Pb3SeOI2 in Cm by DFT-HSE06 → avg. NN distance at the O site (5 neighbors) 2.780 Å
TiMoInC in P63mc by DFT-r2SCAN → cell volume per atom 14.6 Å³ per atom
MgSn2Bi2 in R-3m by AM05 → bulk modulus B 43 GPa
CrCo2 in Cmcm, -1% biaxial strain parallel to (001) by PET-OMat-S (machine-learned potential) → E_strain 3.049 meV per atom, mean in-plane stress (negative in compression) -4.792 GPa
Ni3HgAlGa in Pmmm by DFT-r2SCAN → DOS within ~0.4 eV of E_F 0.457 states/eV per atom
CaAuZn2Ge in I4mm by vdW-DF-cx → cell volume per atom 18.8 Å³ per atom
FeSn2 in Fddd, spins ferromagnetic by OFR2 → net spin moment 0.61 μB/atom
SnReF6 in R-3 by DFT-r2SCAN → hole effective mass m_h* harmonically averaged over directions 2.611 mₑ, largest atomic spin magnetic moment 2.423 μ_B
CsMg3ZnPAs2 in Pmm2, (010) plane strained biaxially by -1.5%, remaining dimensions unchanged by DFT-HSE06 → effective mass of electrons 0.32 mₑ
silver metasilicate in P212121, +1.5% biaxial strain parallel to (001) by DFT-r2SCAN → effective mass of electrons 0.51 mₑ
CaFeRhP2 in C2 by MS2 (remark: doubtful: it includes the strain energy of another functional's geometry) → ΔE vs. I-4m2 order -28.08 meV per atom
Zr2TaMn3 in P4/mmm by PBEsol+SOC → DOS within ~0.2 eV of E_F 0.992 states/eV per atom, largest atomic spin magnetic moment 0.002 μ_B
Nb6AlPb in Pm-3 by PET-OMAD-S (machine-learned potential) → Voigt–Reuss–Hill shear modulus 45.01 GPa, Hill-averaged Young's modulus 122.4 GPa, single-crystal elastic constant C11 234.5 GPa, single-crystal elastic constant C12 100.7 GPa, single-crystal elastic constant C44 34.34 GPa, Poisson's ratio (Hill) 0.360
K2NiH4 in I4/mmm, on the lattice of Rb2NiH4 by DFT-PBEsol → single-crystal elastic constant C33 25.72 GPa, single-crystal elastic constant C44 4.55 GPa, Poisson's ratio (Hill) 0.208, longitudinal sound velocity v_l (polycrystalline) 3.223 km/s, v_t (polycrystal) 1.957 km/s, elastic Debye temperature θ_D 240.3 K
PtSi4 in Ccce by DFT-r2SCAN → ΔE_f -0.08 eV per atom
V10CuAu in C2/m by DFT-PBEsol → DOS within ~0.4 eV of E_F 1.075 states/eV per atom
Sr2Pt6Si in C2/m, uniaxial strain ε = +3% along [100] by DFT-HSE06 → theoretical bandgap 0.00 eV
θ-aluminum oxide in C2/m, uniaxial strain ε = +1.2% along [100] by DFT-HSE06 → theoretical direct gap E_g,dir 6.833 eV, E_strain 0.818 meV per atom, applied uniaxial stress (σ > 0 for tension) 2.530 GPa [experimental value: unstrained Al2O3 (α (sapphire), R-3c): band gap = 8.8 eV]
Cr2Pd3Ir3 in Fmmm by PET-OMat-S (machine-learned potential) → lowest optical phonon frequency at Γ (imaginary shown as negative) 50.13 cm-1
BaBiN3 in Pm-3m, on the lattice of BaBiO3 by MACE-MPA-0 (machine-learned potential) → Voigt–Reuss–Hill shear modulus 40.57 GPa, Hill-averaged Young's modulus 104.0 GPa, single-crystal elastic constant C11 174.5 GPa, single-crystal elastic constant C12 32.18 GPa, single-crystal elastic constant C44 27.33 GPa, Poisson's ratio (Hill) 0.282
BaCa2Cu2Ga2 in R-3m by PET-OMat-S (machine-learned potential) (remark: without LO-TO splitting) → maximum zone-center phonon frequency (no LO-TO splitting) 186 cm-1
Ni12AlAs3 in P4/mmm by r²SCAN+rVV10 → ΔE_f -0.22 eV per atom
scandium oxyorthosilicate in Pnma by HLE17 → effective mass of electrons 2.33 mₑ
Rh3CuZn4 in Cmcm by PET-OMat-S (machine-learned potential) → ΔE_f -0.36 eV per atom